DFT results

RbCaSb in P4/nmm was studied in r²SCAN+rVV10, where its formation energy with respect to competing phases equals -85 meV/atom.